Calculated properties

When Sc2Se2Te in Immm is calculated with LDA, the enthalpy of formation is -1.56 eV/atom.